First-principles data

| formula | symmetry | case | method | remark | result | measured |
|---|---|---|---|---|---|---|
| YAgSe2 | P3m1 | - | r²SCAN | - | volume 26 Å³/atom | - |
| ReMoS2Te2 | P3m1 | Nb replacing Re (site 1 of 2), 1 in 6 | LDA | - | density of states within about 0.4 eV of the Fermi level 0.410 states/eV per atom | - |
| PdBaCl4 | Pbcn | (010) slab, 12.4 Å film | r²SCAN | - | ionization energy 5.9 eV | - |
| keatite (SiO2) | - | Ir replacing Si (site 1 of 2), 1 in 12 | HSE | doubtful: the run may have ended in a false, metastable or unconverged electronic or spin state | calculated widest gap near the Fermi level 2.297 eV; calculated gap between filled and empty levels 2.297 eV; net spin moment of the cell 1 μB; largest spin moment on one atom 0.490 μB | undoped SiO2 (amorphous, fused silica): band gap 9.0 eV (298 K) |
| CuHgInTe3 | Cm | (010) surface, 8.9 Å film | HSE | - | calculated band gap 1.5 eV | - |
| SrLaAg2Ge2 | P-3m1 | - | r²SCAN | - | calculated band gap 0.0 eV | - |
| Mg4SrBa | F-43m | neutral interstitial H, 24-atom cell, from the pure elements | SCAN+rVV10 | doubtful: it includes the strain energy of another functional's geometry | defect formation energy -0.5 eV | - |
| MgRhSi2 | Cmcm | (010) surface, 17.9 Å film | r²SCAN+D3(BJ)-ATM | - | work function 3.5 eV | - |
| AlZn4Au3Sr2 | P-4m2 | - | AM05 | - | density of states within about 0.4 eV of the Fermi level 0.443 states/eV per atom | - |
| HfN | P63/mmc | (10-10) surface, 13.5 Å film | HISS | doubtful: it includes the strain energy of another functional's geometry | surface energy 2.2 J/m2 | - |
| PbCa | P4/mmm | (110) slab, 12.6 Å film | MGGAC | - | work function 3.3 eV | - |
| La6SnP2Se3 | P-1 | Te substituting for Se (site 1 of 2), 1 in 9 | MACE-MPA-0 (machine-learned potential) | - | substitution energy 1.0 eV | - |
| Fe5Zn | Cmmm | - | MACE-MPA-0 (machine-learned potential) | - | energy of formation 0.0 eV/atom | - |
| TaMn2Cr3 | Amm2 | - | PET-OMat-S (machine-learned potential) | - | transverse speed of sound in a polycrystal 3.206 km/s; elastic Debye temperature 459.2 K | - |
| Cu2Al | Cmcm | - | WC | - | density of states within about 0.2 eV of the Fermi level 0.273 states/eV per atom | - |
| AgRhSr2N | P4/mmm | - | r²SCAN+SOC | - | volume 22 Å³/atom | - |
| Sn8AgAu6 | R-3 | (10-11) slab, 13.1 Å film | rev-vdW-DF2 | doubtful: it includes the strain energy of another functional's geometry | surface energy 0.5 J/m2 | - |
| PtPdGe | P4/nmm | - | HSE | - | volume 16 Å³/atom | - |
| Ta5Nb | R-3m | - | GGA-PBEsol | - | calculated band gap 0.0 eV | - |
| Sc2Cr2CSi2 | C2/m | (100) surface, 12.7 Å film | GGA-PBEsol | - | work function 3.7 eV | - |
| AlBiO3 | Pcca | (001) slab, 4.9 Å film | HISS+SOC | - | electron affinity 2.8 eV | - |
| AuIn3Ag12 | Im-3m | - | PET-OMat-S (machine-learned potential) | - | energy of formation -0.1 eV/atom | - |
| Ga2Pt2Ba | I4/mmm | neutral antisite Pt on the Ga sublattice, 25-atom cell | HSE | - | density of states within about 0.4 eV of the Fermi level 0.426 states/eV per atom | - |
| NaAuI3 | C2/m | (010) surface, 8.1 Å film | rVV10 | doubtful: it includes the strain energy of another functional's geometry | surface energy 0.2 J/m2 | - |